Simulation summary

KNaIn2Te4 (I422) | PET-OMAD-S (machine-learned potential) | energy of mixing from KInTe2 and NaInTe2 in the I4/mcm structure: 6.040 meV/atom